Calculations on Sr2Ag2SeTeF2 [P4mm] with DFT (PBEsol) yield an elastic modulus C13 of 44.25 GPa, an elastic modulus C33 of 66.29 GPa, an elastic modulus C44 of 31.50 GPa, a νH of 0.299, a vL (polycrystal) of 3.796 km/s and a transverse elastic wave velocity in the polycrystal of 2.032 km/s.

With DFT (r2SCAN), we obtain for Ba₂Ca₃Bi₂O₂ [P4̄m2] (remark: doubtful: the cell and its end members may not have kept one structure) a mixing energy relative to Ba₅Bi₂O₂ and Ca₅Bi₂O₂ in the P4/mmm structure of 68.03 meV/atom.

Calculations on La₂P [Pnnm] with PET-OMat-S (machine-learned potential) yield a GH of 17.22 GPa, an aggregate Young's modulus Y (VRH) of 45.51 GPa, a νH of 0.321, a vL (polycrystal) of 3.570 km/s, a transverse elastic wave velocity in the polycrystal of 1.831 km/s and a Debye temperature from elastic constants of 189.8 K.

With DFT (r2SCAN), we obtain for Rb₂ClBr [P4/mmm] a calculated minimum direct band gap of 5.136 eV.

Calculations on La₂Fe₂Si₂C [C2/m] with r2SCAN+rVV10 yield an electronic density of states near the Fermi level (within about 0.4 eV) of 0.483 states/eV per atom.

Calculations on PbHfO₃ [R3m] (-2.25% biaxial strain in the (0001) plane, other dimensions held) with WC yield an E_strain of 17.92 meV/atom and an average in-plane stress (tensile positive) of -9.123 GPa.

With DFT (r2SCAN), we obtain for NaLiAu₂F₈ [C2/m] (+2.4% biaxial strain in the (001) plane) (remark: without LO-TO splitting) a highest Γ-point phonon frequency of 598 cm^-1.

Calculations on VW2Mo5 [I4/mmm] with hybrid DFT (HSE06) yield an atomic volume of 15.2 Å³ per atom.